DFT-HSE06 gives the (11-20) surface of SrCuAs (P-6m2) (4.2 Å film) (remark: doubtful: this k-mesh is coarse for a metal) an ionization potential of 3.4 eV.

DFT-PBEsol gives Nb3Ru4Al (P4/mmm, no. 123) (remark: without LO-TO splitting) a highest zone-center phonon frequency of 358 cm⁻¹.

r2SCAN+SOC predicts that Ca3Mg7Ag4 (C2/m, no. 12) has a density of states within about 0.4 eV of the Fermi level of 0.500 states/eV per atom.

SevenNet-0 (machine-learned potential) predicts that TlMnSbI6 (P312, no. 149) has a bulk modulus of 12 GPa.

DFT (LDA) gives Fe3Pt4Cu (P4/mmm, no. 123) (remark: doubtful: it includes the strain energy of another functional's geometry) a formation energy of -0.2 eV per atom.

DFT-HSE06 predicts that Fe on the Mg site in gamma-magnesium orthogermanate (1-in-16 replacement) has a lattice constant a of 8.259 Å, a mean distance from the doped site to its 6 nearest neighbours of 2.103 Å and a change in volume per atom of 0.419 %.

PBEsol+U gives a neutral Mg vacancy (6-fold site) in Mg2CuTeO6 (P1, no. 1) (supercell size: 30 atoms) (remark: doubtful) a net spin moment of the cell of 2.998 μB.

PET-OMat-S (machine-learned potential) predicts that a neutral V-on-Mo antisite (site 2 of 3) in V3Mo5N8 (P-3m1) (32-atom cell, from the pure elements) has a formation energy of -1.2 eV.

BEEF-vdW predicts that a neutral Nb vacancy in Sr3Nb2O7 (I4/mmm, no. 139) (supercell size: 24 atoms) has a density of states within about 0.4 eV of the Fermi level of 0.425 states/eV per atom.

PET-OMat-S (machine-learned potential) predicts that Pd2AsTe (P21/c) has a formation energy of -0.3 eV per atom.

r2SCAN+D3(BJ)-ATM predicts that the (010) facet of La2InGe (Amm2, no. 38) (4.6 Å thick film) has a work function of 3.0 eV.

DFT (LDA) gives the (100) facet of In3Se2 (Fdd2, no. 43) (12.1 Å thick film) (remark: doubtful) a work function of 4.9 eV.

PET-OMat-S (machine-learned potential) predicts that PdNiSn (P21/m, no. 11) (remark: without LO-TO splitting) has a highest zone-center phonon frequency of 221 cm⁻¹.

DFT-r2SCAN predicts that KNaO (Cmmm, no. 65) has an energy of mixing from K2O and Na2O in the P42/mnm structure of 16.03 meV/atom.

MS-B86bl gives neutral antisite Ni on the Ge sublattice in Heusler LiNi2Ge (Fm-3m, no. 225) (32-atom supercell, elemental reference states) (remark: doubtful: it includes the strain energy of another functional's geometry) a formation energy of 1.9 eV.

AM05+U predicts that Ta5WMo6 (Immm, no. 71) has a density of states within about 0.4 eV of the Fermi level of 0.638 states/eV per atom.

DFT-PBEsol predicts that the (110) facet of PbClBr (Pnma, no. 62) (7.8 Å thick film) has an ionization potential of 6.7 eV.

DFT-r2SCAN gives the (11-20) surface of Ti2Mo3 (R-3m) (8.8 Å film) a mean distance to the nearest neighbour of 2.588 Å, a distance between the film's outermost nuclei of 6.499 Å and a shortest distance between two atoms of 2.544 Å.

mBEEF predicts that the (110) facet of TiVC (I41md, no. 109) (6.4 Å thick film) has a work function of 4.2 eV.

DFT-r2SCAN predicts that the (010) facet of BaIn4Sb2 (C2/m, no. 12) (12.7 Å thick film) has a work function of 3.8 eV.

DFT-PBEsol gives Hf4TaNb3N8 (Pm, no. 6) a density of states within about 0.4 eV of the Fermi level of 0.274 states/eV per atom.

r2SCAN+rVV10+SOC predicts that BeZn2STe2 (P63mc, no. 186) has a calculated smallest direct gap of 0.660 eV.

DFT-PBEsol gives a (100) thin film of FeIrB (thickness: approx. 8 Å, indexing: ordered cell, substitution: Co for outermost Fe) a calculated band gap of 0.0 eV.

r2SCAN+D3(BJ) gives SnZnSe2 (P63mc, no. 186) a lattice constant a of 3.966 Å, a lattice constant c of 16.09 Å, a density of 5.183 g/cm³, a mean distance to the nearest neighbour of 2.544 Å and a mean spacing of the layers of 8.044 Å.